Calculated properties

bare NiAl(110) surface, ordered monolayer of the sulfonic acid C12H26O3S (R-SO3H → RSO3* + ½ H2, R = dodecyl), areal density 4.33 nm⁻², 1-molecule supercell / r2SCAN+rVV10 on rev-vdW-DF2 geometries (remark: not checked against measurements) / monolayer formation energy per molecule from the uncoated substrate and the vapor (negative values favorable) -2.78 eV / φ (uncoated substrate) 4.90 eV